compound; space group; functional; cell parameter a [angstrom]; c [angstrom]
Nb2GaC; R-3m; r2SCAN meta-GGA; 3.148; 20.43